Computed values

KHgICl₂ in #11 by r2SCAN+rVV10 → electrons per atom (filled shells, K 3p) 6.0, band centre from the valence band top (filled shells, K 3p) -11.98 eV, electrons per atom (filled shells, Hg 5d) 10, band centre from the valence band top (filled shells, Hg 5d) -5.46 eV, electrons per atom (filled shells, I 5p) 5.4, band centre from the valence band top (filled shells, I 5p) -0.74 eV
Sr₄La₂MgRu₂O₁₂ in #129 by DFT-r2SCAN → electrons per atom (filled shells, O 2p) 5.1, band centre from the Fermi level (filled shells, O 2p) -3.34 eV
PuOF₂ in #15 by r2SCAN+U → electrons per atom (filled shells, F 2p) 5.5, band centre from the valence band top (filled shells, F 2p) -3.77 eV
U₂Co₃Al₉ in #63 by DFT-r2SCAN → electrons per atom (filled shells, U 6d) 3.4, band centre from the Fermi level (filled shells, U 6d) -2.74 eV, electrons per atom (filled shells, U 5f) 2.8, band centre from the Fermi level (filled shells, U 5f) -0.69 eV, electrons per atom (filled shells, Co 3d) 8.0, band centre from the Fermi level (filled shells, Co 3d) -1.62 eV
MnPd₁₂Au₅ in #12 by DFT-r2SCAN → electrons per atom (filled shells, Mn 3d) 5.4, band centre from the Fermi level (filled shells, Mn 3d) -2.84 eV, electrons per atom (filled shells, Pd 4d) 9.4, band centre from the Fermi level (filled shells, Pd 4d) -2.21 eV, electrons per atom (filled shells, Au 5d) 9.7, band centre from the Fermi level (filled shells, Au 5d) -4.04 eV
CsLiYI₅ in #15 by r2SCAN+rVV10 → electrons per atom (filled shells, Cs 5p) 6.0, band centre from the valence band top (filled shells, Cs 5p) -7.01 eV, electrons per atom (filled shells, Y 4d) 1.7, electrons per atom (filled shells, I 5p) 5.5, band centre from the valence band top (filled shells, I 5p) -1.08 eV
BaCuScSe3 in Cmcm by DFT-r2SCAN → electrons per atom (filled shells, Ba 5p) 6.0, band centre from the valence band top (filled shells, Ba 5p) -13.35 eV, electrons per atom (filled shells, Cu 3d) 9.7, band centre from the valence band top (filled shells, Cu 3d) -2.11 eV, electrons per atom (filled shells, Sc 3d) 1.7, electrons per atom (filled shells, Se 4p) 5.0
Ca₃In₁₂Sn in #123 by DFT-r2SCAN → electrons per atom (filled shells, Sn 5p) 2.2, band centre from the Fermi level (filled shells, Sn 5p) -3.39 eV
Ti₆AlC₄ in #63 by DFT-r2SCAN → electrons per atom (filled shells, Ti 3d) 2.8, band centre from the Fermi level (filled shells, Ti 3d) -2.40 eV, electrons per atom (filled shells, Al 3p) 2.5, band centre from the Fermi level (filled shells, Al 3p) -2.09 eV, electrons per atom (filled shells, C 2p) 3.4, band centre from the Fermi level (filled shells, C 2p) -3.12 eV
Rb₂Mg₅Sb₄ in #63 by r2SCAN+rVV10 → electrons per atom (filled shells, Rb 4p) 6.0, band centre from the valence band top (filled shells, Rb 4p) -11.74 eV, electrons per atom (filled shells, Sb 5s) 1.8, band centre from the valence band top (filled shells, Sb 5s) -8.62 eV, electrons per atom (filled shells, Sb 5p) 4.9, band centre from the valence band top (filled shells, Sb 5p) -1.63 eV
Ho₃Ir₂Ge₃ in #63 by DFT-r2SCAN → electrons per atom (filled shells, Ge 4p) 2.9, band centre from the Fermi level (filled shells, Ge 4p) -3.24 eV
Ta₃W in #8 by DFT-r2SCAN → electrons per atom (filled shells, Ta 5d) 4.0, band centre from the Fermi level (filled shells, Ta 5d) -1.87 eV, electrons per atom (filled shells, W 5d) 5.0, band centre from the Fermi level (filled shells, W 5d) -2.05 eV
Ni₅Al₃ in #65 by DFT-r2SCAN → electrons per atom (filled shells, Ni 3d) 8.9, band centre from the Fermi level (filled shells, Ni 3d) -2.27 eV, electrons per atom (filled shells, Al 3p) 2.4, band centre from the Fermi level (filled shells, Al 3p) -4.52 eV
Y₃MgZn₄ in #166 by DFT-r2SCAN → electrons per atom (filled shells, Y 4d) 2.7, band centre from the Fermi level (filled shells, Y 4d) -1.77 eV, electrons per atom (filled shells, Zn 3d) 9.9, band centre from the Fermi level (filled shells, Zn 3d) -7.26 eV
Zr₂PtZn in #38 by DFT-r2SCAN → electrons per atom (filled shells, Zr 4d) 3.2, band centre from the Fermi level (filled shells, Zr 4d) -2.13 eV, electrons per atom (filled shells, Pt 5d) 8.9, band centre from the Fermi level (filled shells, Pt 5d) -4.16 eV, electrons per atom (filled shells, Zn 3d) 9.9, band centre from the Fermi level (filled shells, Zn 3d) -7.42 eV
Fe2AlO2(BO3) in Pbam by r2SCAN+U → electrons per atom (filled shells, Fe 3d) 6.2, band centre from the valence band top (filled shells, Fe 3d) -3.93 eV, electrons per atom (filled shells, Al 3p) 0.7, band centre from the valence band top (filled shells, Al 3p) -6.47 eV, electrons per atom (filled shells, B 2p) 1.0, band centre from the valence band top (filled shells, B 2p) -7.14 eV
C₁₈H₂₀CuN₂O₄ in #2 by r2SCAN+rVV10 → electrons per atom (filled shells, N 2p) 3.3, band centre from the valence band top (filled shells, N 2p) -6.05 eV, electrons per atom (filled shells, H 1s) 0.6, band centre from the valence band top (filled shells, H 1s) -5.85 eV, electrons per atom (filled shells, Cu 3d) 9.3, band centre from the valence band top (filled shells, Cu 3d) -2.81 eV
LaCuAl₂ in #63 by DFT-r2SCAN → electrons per atom (filled shells, La 5d) 2.3, band centre from the Fermi level (filled shells, La 5d) -1.83 eV, electrons per atom (filled shells, La 4f) 0.1, band centre from the Fermi level (filled shells, La 4f) -1.55 eV, electrons per atom (filled shells, Cu 3d) 9.7, band centre from the Fermi level (filled shells, Cu 3d) -3.40 eV
Mo₇Cr in #166 by DFT-r2SCAN → electrons per atom (filled shells, Mo 4d) 5.2, band centre from the Fermi level (filled shells, Mo 4d) -2.92 eV, electrons per atom (filled shells, Cr 3d) 5.0, band centre from the Fermi level (filled shells, Cr 3d) -2.31 eV
TlAg₂RhF₈ in #10 by DFT-r2SCAN → electrons per atom (filled shells, Tl 6s) 0.8, band centre from the valence band top (filled shells, Tl 6s) -6.63 eV, electrons per atom (filled shells, Tl 6p) 0.5, band centre from the valence band top (filled shells, Tl 6p) -5.55 eV, electrons per atom (filled shells, Ag 4d) 9.9, band centre from the valence band top (filled shells, Ag 4d) -1.30 eV
K₃YSi₂O₇ in #194 by DFT-r2SCAN → electrons per atom (filled shells, K 3p) 6.0, band centre from the valence band top (filled shells, K 3p) -12.02 eV, electrons per atom (filled shells, Y 4d) 1.2, band centre from the valence band top (filled shells, Y 4d) -2.71 eV, electrons per atom (filled shells, Si 3p) 0.9, band centre from the valence band top (filled shells, Si 3p) -3.70 eV
AuMo6Se6 in C2/m by r2SCAN+rVV10 → electrons per atom (filled shells, Au 5d) 9.6, band centre from the Fermi level (filled shells, Au 5d) -3.56 eV, electrons per atom (filled shells, Mo 4d) 5.1, band centre from the Fermi level (filled shells, Mo 4d) -2.31 eV, electrons per atom (filled shells, Se 4p) 4.4, band centre from the Fermi level (filled shells, Se 4p) -3.13 eV
La₄Zn₃Al in #166 by DFT-r2SCAN → electrons per atom (filled shells, Al 3p) 2.1, band centre from the Fermi level (filled shells, Al 3p) -1.33 eV
Ti₄ZnC₂Sb in #187 by DFT-r2SCAN → electrons per atom (filled shells, Ti 3d) 2.9, band centre from the Fermi level (filled shells, Ti 3d) -2.40 eV, electrons per atom (filled shells, Zn 3d) 10, band centre from the Fermi level (filled shells, Zn 3d) -6.79 eV, electrons per atom (filled shells, C 2p) 3.4, band centre from the Fermi level (filled shells, C 2p) -3.59 eV
La4FeSi in P-1 by DFT-r2SCAN → electrons per atom (filled shells, La 5d) 2.3, band centre from the Fermi level (filled shells, La 5d) -1.40 eV, electrons per atom (filled shells, La 4f) 0.1, band centre from the Fermi level (filled shells, La 4f) -1.07 eV, electrons per atom (filled shells, Fe 3d) 6.7, band centre from the Fermi level (filled shells, Fe 3d) -2.22 eV
CaIr₂As₂ in #154 by DFT-r2SCAN → electrons per atom (filled shells, Ir 5d) 8.0, band centre from the valence band top (filled shells, Ir 5d) -3.24 eV, electrons per atom (filled shells, As 4s) 1.6, band centre from the valence band top (filled shells, As 4s) -12.46 eV, electrons per atom (filled shells, As 4p) 3.7, band centre from the valence band top (filled shells, As 4p) -4.68 eV
La₂PtSi₂ in #12 by DFT-r2SCAN → electrons per atom (filled shells, Si 3p) 2.9, band centre from the Fermi level (filled shells, Si 3p) -2.63 eV
Rh₃In₄ in #166 by DFT-r2SCAN → electrons per atom (filled shells, Rh 4d) 8.5, band centre from the Fermi level (filled shells, Rh 4d) -2.17 eV, electrons per atom (filled shells, In 5s) 1.0, band centre from the Fermi level (filled shells, In 5s) -6.26 eV, electrons per atom (filled shells, In 5p) 1.9, band centre from the Fermi level (filled shells, In 5p) -3.53 eV
PuSeI in #59 by r2SCAN+rVV10 → electrons per atom (filled shells, Pu 6d) 2.0, electrons per atom (filled shells, Pu 5f) 5.3, band centre from the valence band top (filled shells, Pu 5f) -0.69 eV, electrons per atom (filled shells, Se 4p) 4.4, band centre from the valence band top (filled shells, Se 4p) -2.51 eV, electrons per atom (filled shells, I 5p) 5.2
NaInAs₂O₇ in #15 by DFT-r2SCAN → electrons per atom (filled shells, In 5s) 0.5, band centre from the valence band top (filled shells, In 5s) -5.36 eV, electrons per atom (filled shells, In 5p) 0.7, band centre from the valence band top (filled shells, In 5p) -3.67 eV, electrons per atom (filled shells, As 4s) 0.5, band centre from the valence band top (filled shells, As 4s) -8.33 eV
Th₂Ni₄ZnSi₃ in #115 by DFT-r2SCAN → electrons per atom (filled shells, Zn 3d) 9.9, band centre from the Fermi level (filled shells, Zn 3d) -7.49 eV, electrons per atom (filled shells, Si 3p) 3.0, band centre from the Fermi level (filled shells, Si 3p) -3.26 eV
Pb₂LaAgS₄ in #63 by r2SCAN+rVV10 → electrons per atom (filled shells, La 4f) 0.2, band centre from the valence band top (filled shells, La 4f) -1.72 eV, electrons per atom (filled shells, S 3p) 4.7, band centre from the valence band top (filled shells, S 3p) -2.53 eV